Relaxed structures from a DFT study of interstitial He at the 30° Shockley partial in Si (Fd-3m)

They can include metastable forms and reference structures, such as a clean host or a free molecule. Learned potentials proposed many of the starting structures, and made any amorphous part.

The defect in the perfect supercell (HeSi576), relaxed in r2SCAN:
577
Lattice="20.0042 -18.8602 0 20.0042 18.8602 0 0 0 15.3993" pbc="T T T"
Si 20.005 -16.502 0
Si 22.227 -15.716 0
Si 15.559 -13.359 0
Si 22.228 -13.358 0
Si 17.781 -12.573 0
Si 24.451 -12.572 0
Si 11.113 -10.216 0
Si 17.78 -10.216 0
Si 24.444 -10.213 0
Si 13.336 -9.431 0
Si 20.003 -9.43 0
Si 26.661 -9.422 0
Si 13.336 -7.073 0
Si 20.004 -7.072 0
Si 26.669 -7.068 0
Si 8.891 -6.287 0
Si 15.559 -6.287 0
Si 22.226 -6.286 0
Si 28.895 -6.288 0
Si 8.891 -3.93 0
Si 15.559 -3.93 0
Si 22.227 -3.928 0
Si 28.895 -3.93 0
Si 35.566 -3.925 0
Si 4.444 -3.146 0
Si 11.114 -3.145 0
Si 17.781 -3.143 0
Si 24.449 -3.142 0
Si 31.117 -3.143 0
Si 4.443 -0.79 0
Si 11.114 -0.788 0
Si 17.781 -0.786 0
Si 24.449 -0.785 0
Si 31.117 -0.785 0
Si 37.787 -0.784 0
Si 0.001 0.001 0
Si 6.665 -0.006 0
Si 13.336 -0.001 0
Si 20.004 0.001 0
Si 26.672 0.001 0
Si 33.34 0 0
Si 6.662 2.349 0
Si 13.337 2.356 0
Si 20.005 2.358 0
Si 26.672 2.358 0
Si 33.341 2.358 0
Si 8.891 3.111 0
Si 15.559 3.143 0
Si 22.227 3.144 0
Si 28.895 3.144 0
Si 35.563 3.143 0
Si 8.891 5.454 0
Si 15.56 5.501 0
Si 22.227 5.501 0
Si 28.895 5.501 0
Si 11.124 6.279 0
Si 17.783 6.287 0
Si 24.45 6.287 0
Si 31.117 6.287 0
He 8.892 7.859 0
Si 17.784 8.644 0
Si 24.45 8.644 0
Si 11.158 8.66 0
Si 13.367 9.441 0
Si 20.006 9.43 0
Si 26.673 9.43 0
Si 13.342 11.797 0
Si 20.005 11.788 0
Si 26.673 11.787 0
Si 15.564 12.579 0
Si 22.227 12.573 0
Si 22.226 14.93 0
Si 17.784 15.719 0
Si 18.893 -15.716 1.925
Si 18.893 -13.359 1.925
Si 25.558 -13.362 1.928
Si 14.447 -12.574 1.925
Si 21.115 -12.573 1.925
Si 14.447 -10.216 1.925
Si 21.113 -10.216 1.926
Si 10.002 -9.43 1.925
Si 16.669 -9.43 1.925
Si 23.334 -9.429 1.926
Si 10.002 -7.073 1.925
Si 16.67 -7.073 1.925
Si 23.337 -7.071 1.926
Si 30.009 -7.068 1.928
Si 12.225 -6.288 1.925
Si 18.892 -6.286 1.925
Si 25.559 -6.283 1.926
Si 32.231 -6.283 1.926
Si 5.557 -3.93 1.925
Si 12.225 -3.93 1.925
Si 18.893 -3.929 1.925
Si 25.56 -3.926 1.926
Si 32.23 -3.927 1.925
Si 7.78 -3.145 1.925
Si 14.448 -3.144 1.925
Si 21.115 -3.143 1.925
Si 27.783 -3.142 1.925
Si 34.453 -3.141 1.925
Si 1.111 -0.786 1.925
Si 7.779 -0.788 1.926
Si 14.448 -0.787 1.925
Si 21.115 -0.785 1.925
Si 27.783 -0.785 1.925
Si 34.452 -0.784 1.925
Si 3.333 -0.001 1.925
Si 10.004 -0.007 1.928
Si 16.67 0 1.925
Si 23.338 0.001 1.925
Si 30.006 0.001 1.925
Si 36.675 0.001 1.925
Si 10.006 2.349 1.93
Si 3.333 2.356 1.925
Si 16.671 2.358 1.925
Si 23.338 2.358 1.925
Si 30.006 2.358 1.925
Si 36.675 2.358 1.925
Si 5.555 3.141 1.926
Si 12.227 3.14 1.926
Si 18.893 3.144 1.925
Si 25.561 3.144 1.925
Si 32.229 3.144 1.925
Si 12.23 5.497 1.926
Si 18.894 5.501 1.925
Si 25.561 5.501 1.925
Si 32.229 5.501 1.925
Si 7.774 6.279 1.934
Si 14.451 6.286 1.926
Si 21.116 6.287 1.925
Si 27.784 6.287 1.925
Si 14.457 8.644 1.93
Si 21.117 8.645 1.925
Si 27.784 8.644 1.925
Si 10.007 9.438 1.934
Si 16.677 9.431 1.928
Si 23.339 9.43 1.925
Si 16.672 11.789 1.926
Si 23.339 11.787 1.925
Si 18.895 12.574 1.925
Si 25.562 12.573 1.925
Si 18.893 14.931 1.925
Si 21.116 15.717 1.925
Si 27.761 -10.2 1.963
Si 15.558 -13.36 3.85
Si 17.781 -12.574 3.85
Si 11.113 -10.216 3.85
Si 17.779 -10.216 3.85
Si 13.335 -9.431 3.85
Si 13.336 -7.073 3.85
Si 15.559 -6.287 3.85
Si 15.559 -3.93 3.85
Si 17.781 -3.143 3.85
Si 17.781 -0.786 3.85
Si 31.117 -0.785 3.85
Si 20.004 0.001 3.85
Si 26.672 0.001 3.85
Si 20.005 2.358 3.85
Si 26.672 2.358 3.85
Si 33.34 2.358 3.85
Si 22.227 3.144 3.85
Si 28.895 3.144 3.85
Si 35.563 3.143 3.85
Si 22.227 5.502 3.85
Si 28.895 5.501 3.85
Si 11.113 6.287 3.849
Si 24.45 6.287 3.85
Si 31.117 6.287 3.85
Si 24.45 8.644 3.85
Si 26.673 9.43 3.85
Si 26.673 11.787 3.85
Si 20.004 -16.503 3.85
Si 22.226 -15.717 3.85
Si 22.225 -13.359 3.851
Si 24.447 -12.574 3.852
Si 24.44 -10.216 3.854
Si 20.002 -9.43 3.85
Si 26.656 -9.419 3.874
Si 20.003 -7.072 3.85
Si 26.669 -7.063 3.854
Si 8.891 -6.288 3.85
Si 22.226 -6.285 3.85
Si 28.894 -6.283 3.852
Si 8.891 -3.93 3.85
Si 22.226 -3.928 3.85
Si 28.894 -3.926 3.851
Si 35.564 -3.928 3.85
Si 4.446 -3.144 3.85
Si 11.114 -3.146 3.851
Si 24.448 -3.141 3.85
Si 31.118 -3.142 3.85
Si 4.445 -0.786 3.85
Si 11.115 -0.79 3.852
Si 24.449 -0.784 3.85
Si 37.786 -0.786 3.85
Si 0 0 3.85
Si 6.668 -0.001 3.85
Si 13.337 -0.002 3.851
Si 33.34 0.001 3.85
Si 6.668 2.356 3.85
Si 13.337 2.356 3.851
Si 8.892 3.14 3.852
Si 15.56 3.143 3.85
Si 8.89 5.498 3.853
Si 15.561 5.501 3.851
Si 17.784 6.287 3.851
Si 11.116 8.646 3.853
Si 17.786 8.644 3.852
Si 13.339 9.431 3.852
Si 20.007 9.431 3.851
Si 13.338 11.789 3.85
Si 20.006 11.788 3.85
Si 15.56 12.574 3.85
Si 22.228 12.574 3.85
Si 22.227 14.931 3.85
Si 17.782 15.717 3.85
Si 18.892 -15.717 5.775
Si 18.891 -13.36 5.775
Si 25.56 -13.359 5.775
Si 14.447 -12.574 5.775
Si 21.113 -12.573 5.775
Si 14.446 -10.216 5.774
Si 21.11 -10.216 5.776
Si 27.784 -10.216 5.781
Si 10.002 -9.431 5.775
Si 16.668 -9.43 5.775
Si 23.331 -9.429 5.778
Si 10.003 -7.073 5.775
Si 16.67 -7.073 5.775
Si 23.337 -7.071 5.775
Si 30.006 -7.071 5.775
Si 12.226 -6.288 5.775
Si 18.892 -6.286 5.775
Si 25.558 -6.28 5.778
Si 32.229 -6.286 5.775
Si 5.557 -3.93 5.775
Si 12.226 -3.931 5.775
Si 18.892 -3.929 5.775
Si 25.559 -3.924 5.776
Si 32.229 -3.929 5.775
Si 7.78 -3.144 5.775
Si 14.448 -3.144 5.775
Si 21.115 -3.142 5.775
Si 27.783 -3.141 5.775
Si 34.452 -3.143 5.775
Si 1.111 -0.786 5.775
Si 7.78 -0.787 5.775
Si 14.448 -0.787 5.775
Si 21.115 -0.785 5.775
Si 27.783 -0.784 5.775
Si 34.451 -0.786 5.775
Si 3.334 0 5.775
Si 10.003 -0.002 5.776
Si 16.67 0 5.775
Si 23.337 0.002 5.775
Si 30.006 0.001 5.775
Si 36.674 0 5.775
Si 3.334 2.358 5.775
Si 10.003 2.355 5.776
Si 16.671 2.357 5.775
Si 23.338 2.359 5.775
Si 30.006 2.358 5.775
Si 36.674 2.357 5.775
Si 5.557 3.143 5.775
Si 12.225 3.143 5.775
Si 18.893 3.144 5.775
Si 25.561 3.144 5.775
Si 32.229 3.144 5.775
Si 12.225 5.501 5.774
Si 18.894 5.501 5.775
Si 25.561 5.501 5.775
Si 32.229 5.501 5.775
Si 7.779 6.286 5.777
Si 14.448 6.287 5.775
Si 21.117 6.287 5.775
Si 27.784 6.287 5.775
Si 14.45 8.644 5.776
Si 21.118 8.645 5.775
Si 27.784 8.644 5.775
Si 10.002 9.431 5.776
Si 16.672 9.431 5.776
Si 23.34 9.43 5.775
Si 16.672 11.788 5.775
Si 23.339 11.788 5.775
Si 18.894 12.574 5.775
Si 25.562 12.573 5.775
Si 18.893 14.931 5.775
Si 21.116 15.717 5.775
Si 20.004 -16.503 7.7
Si 22.227 -15.717 7.7
Si 15.558 -13.36 7.7
Si 22.225 -13.359 7.7
Si 17.78 -12.574 7.7
Si 24.448 -12.573 7.7
Si 11.113 -10.216 7.7
Si 17.778 -10.216 7.7
Si 24.447 -10.216 7.7
Si 13.335 -9.431 7.7
Si 19.999 -9.429 7.7
Si 26.67 -9.428 7.7
Si 13.337 -7.074 7.7
Si 20.003 -7.072 7.7
Si 26.672 -7.07 7.7
Si 8.892 -6.287 7.7
Si 15.559 -6.287 7.7
Si 22.225 -6.285 7.7
Si 28.895 -6.285 7.7
Si 8.891 -3.93 7.7
Si 15.559 -3.93 7.7
Si 22.226 -3.927 7.7
Si 28.895 -3.928 7.7
Si 35.563 -3.929 7.7
Si 4.446 -3.143 7.7
Si 11.114 -3.145 7.7
Si 17.781 -3.143 7.7
Si 24.447 -3.138 7.7
Si 31.117 -3.143 7.7
Si 4.446 -0.786 7.7
Si 11.114 -0.788 7.7
Si 17.782 -0.786 7.7
Si 24.448 -0.782 7.7
Si 31.117 -0.785 7.7
Si 37.786 -0.786 7.7
Si 0 0 7.7
Si 6.668 0 7.7
Si 13.336 0 7.7
Si 20.004 0.001 7.7
Si 26.672 0.002 7.7
Si 33.34 0 7.7
Si 6.669 2.357 7.7
Si 13.337 2.357 7.7
Si 20.005 2.358 7.7
Si 26.672 2.359 7.7
Si 33.34 2.358 7.7
Si 8.891 3.143 7.7
Si 15.559 3.143 7.7
Si 22.227 3.144 7.7
Si 28.895 3.144 7.7
Si 35.563 3.143 7.7
Si 8.891 5.501 7.7
Si 15.559 5.501 7.7
Si 22.228 5.502 7.7
Si 28.895 5.501 7.7
Si 11.114 6.287 7.7
Si 17.782 6.287 7.7
Si 24.451 6.287 7.7
Si 31.118 6.287 7.7
Si 11.114 8.644 7.7
Si 17.784 8.644 7.7
Si 24.451 8.644 7.7
Si 13.337 9.43 7.7
Si 20.006 9.431 7.7
Si 26.673 9.43 7.7
Si 13.337 11.788 7.7
Si 20.006 11.788 7.7
Si 26.673 11.787 7.7
Si 15.559 12.574 7.7
Si 22.228 12.574 7.7
Si 22.227 14.931 7.7
Si 17.782 15.717 7.7
Si 18.892 -15.717 9.625
Si 18.891 -13.36 9.624
Si 25.56 -13.359 9.624
Si 14.447 -12.574 9.625
Si 21.113 -12.573 9.624
Si 14.446 -10.216 9.625
Si 21.11 -10.216 9.623
Si 27.784 -10.216 9.619
Si 10.002 -9.431 9.625
Si 16.668 -9.43 9.625
Si 23.331 -9.429 9.622
Si 10.003 -7.073 9.625
Si 16.67 -7.073 9.625
Si 23.337 -7.071 9.624
Si 30.006 -7.071 9.624
Si 12.226 -6.288 9.624
Si 18.892 -6.286 9.625
Si 25.558 -6.28 9.622
Si 32.229 -6.286 9.625
Si 5.557 -3.93 9.624
Si 12.226 -3.931 9.624
Si 18.892 -3.929 9.625
Si 25.559 -3.924 9.623
Si 32.229 -3.929 9.625
Si 7.78 -3.144 9.624
Si 14.448 -3.144 9.624
Si 21.115 -3.142 9.625
Si 27.783 -3.141 9.624
Si 34.452 -3.143 9.625
Si 1.111 -0.786 9.624
Si 7.78 -0.787 9.624
Si 14.448 -0.787 9.624
Si 21.115 -0.785 9.625
Si 27.783 -0.784 9.624
Si 34.451 -0.786 9.625
Si 3.334 0 9.624
Si 10.003 -0.002 9.624
Si 16.67 0 9.625
Si 23.337 0.002 9.625
Si 30.006 0.001 9.625
Si 36.674 0 9.625
Si 3.334 2.357 9.625
Si 10.003 2.355 9.624
Si 16.671 2.357 9.624
Si 23.338 2.359 9.625
Si 30.006 2.358 9.625
Si 36.674 2.357 9.625
Si 5.557 3.143 9.625
Si 12.225 3.143 9.625
Si 18.893 3.144 9.625
Si 25.561 3.144 9.625
Si 32.229 3.144 9.625
Si 12.225 5.501 9.626
Si 18.894 5.501 9.624
Si 25.561 5.501 9.625
Si 32.229 5.501 9.625
Si 7.779 6.286 9.623
Si 14.448 6.287 9.625
Si 21.117 6.287 9.624
Si 27.784 6.287 9.625
Si 14.45 8.645 9.624
Si 21.118 8.645 9.624
Si 27.784 8.644 9.625
Si 10.002 9.431 9.623
Si 16.672 9.431 9.624
Si 23.34 9.43 9.624
Si 16.672 11.788 9.624
Si 23.339 11.788 9.624
Si 18.894 12.574 9.624
Si 25.562 12.573 9.625
Si 18.893 14.931 9.624
Si 21.116 15.717 9.624
Si 20.004 -16.503 11.549
Si 22.227 -15.717 11.549
Si 15.558 -13.36 11.55
Si 22.225 -13.359 11.549
Si 17.781 -12.573 11.55
Si 24.447 -12.574 11.548
Si 11.113 -10.216 11.55
Si 17.78 -10.216 11.549
Si 24.44 -10.216 11.545
Si 13.335 -9.431 11.55
Si 20.002 -9.43 11.549
Si 26.656 -9.419 11.526
Si 13.336 -7.073 11.55
Si 20.003 -7.072 11.549
Si 26.669 -7.063 11.545
Si 8.891 -6.288 11.549
Si 15.559 -6.287 11.55
Si 22.226 -6.285 11.549
Si 28.895 -6.283 11.548
Si 8.891 -3.93 11.549
Si 15.559 -3.93 11.549
Si 22.226 -3.928 11.549
Si 28.894 -3.927 11.549
Si 35.564 -3.928 11.549
Si 4.446 -3.144 11.549
Si 11.114 -3.146 11.549
Si 17.781 -3.143 11.55
Si 24.448 -3.141 11.549
Si 31.118 -3.142 11.549
Si 4.445 -0.786 11.549
Si 11.115 -0.79 11.547
Si 17.781 -0.786 11.55
Si 24.449 -0.784 11.549
Si 31.117 -0.785 11.549
Si 37.786 -0.786 11.549
Si 0 0 11.549
Si 6.668 -0.001 11.549
Si 13.337 -0.002 11.549
Si 20.004 0.001 11.55
Si 26.672 0.001 11.55
Si 33.34 0.001 11.549
Si 6.668 2.356 11.549
Si 13.338 2.356 11.549
Si 20.005 2.358 11.55
Si 26.672 2.358 11.55
Si 33.34 2.358 11.549
Si 8.892 3.14 11.548
Si 15.56 3.143 11.549
Si 22.227 3.144 11.55
Si 28.895 3.144 11.55
Si 35.563 3.143 11.55
Si 8.89 5.498 11.546
Si 15.561 5.501 11.549
Si 22.227 5.502 11.55
Si 28.895 5.501 11.55
Si 17.784 6.287 11.549
Si 24.45 6.287 11.55
Si 31.118 6.287 11.55
Si 11.116 8.646 11.546
Si 17.786 8.644 11.547
Si 24.45 8.644 11.549
Si 13.339 9.431 11.548
Si 20.007 9.431 11.549
Si 26.673 9.43 11.55
Si 13.338 11.789 11.549
Si 20.006 11.788 11.549
Si 26.673 11.787 11.549
Si 15.56 12.574 11.549
Si 22.228 12.574 11.549
Si 22.227 14.931 11.549
Si 17.782 15.717 11.549
Si 11.113 6.287 11.551
Si 27.761 -10.2 13.437
Si 18.893 -15.716 13.475
Si 18.893 -13.359 13.475
Si 25.558 -13.362 13.472
Si 14.447 -12.574 13.475
Si 21.115 -12.573 13.475
Si 14.447 -10.216 13.475
Si 21.113 -10.216 13.474
Si 10.002 -9.43 13.475
Si 16.669 -9.43 13.475
Si 23.334 -9.429 13.473
Si 10.002 -7.073 13.475
Si 16.67 -7.073 13.475
Si 23.337 -7.071 13.474
Si 30.009 -7.068 13.472
Si 12.225 -6.288 13.475
Si 18.892 -6.286 13.475
Si 25.559 -6.283 13.473
Si 32.232 -6.283 13.474
Si 5.557 -3.93 13.474
Si 12.225 -3.931 13.474
Si 18.893 -3.929 13.475
Si 25.56 -3.926 13.474
Si 32.23 -3.927 13.474
Si 7.78 -3.145 13.474
Si 14.448 -3.144 13.474
Si 21.115 -3.143 13.475
Si 27.783 -3.143 13.475
Si 34.453 -3.141 13.474
Si 1.111 -0.786 13.474
Si 7.779 -0.788 13.474
Si 14.448 -0.787 13.474
Si 21.115 -0.785 13.475
Si 27.783 -0.785 13.475
Si 34.452 -0.784 13.474
Si 3.333 -0.002 13.474
Si 10.004 -0.006 13.472
Si 16.67 0 13.475
Si 23.338 0.001 13.475
Si 30.006 0.001 13.475
Si 36.675 0.001 13.474
Si 10.006 2.349 13.469
Si 3.333 2.356 13.474
Si 16.671 2.358 13.474
Si 23.338 2.359 13.475
Si 30.006 2.358 13.475
Si 36.675 2.358 13.475
Si 5.555 3.14 13.474
Si 12.227 3.14 13.473
Si 18.893 3.144 13.475
Si 25.561 3.144 13.475
Si 32.229 3.143 13.475
Si 12.23 5.498 13.473
Si 18.894 5.501 13.474
Si 25.561 5.501 13.475
Si 32.229 5.501 13.475
Si 7.774 6.279 13.466
Si 14.451 6.286 13.473
Si 21.116 6.287 13.474
Si 27.784 6.287 13.475
Si 14.457 8.644 13.469
Si 21.117 8.645 13.474
Si 27.784 8.644 13.475
Si 10.007 9.438 13.466
Si 16.677 9.431 13.472
Si 23.339 9.43 13.474
Si 16.672 11.789 13.474
Si 23.339 11.788 13.474
Si 18.895 12.574 13.474
Si 25.562 12.573 13.474
Si 18.893 14.931 13.474
Si 21.116 15.717 13.474
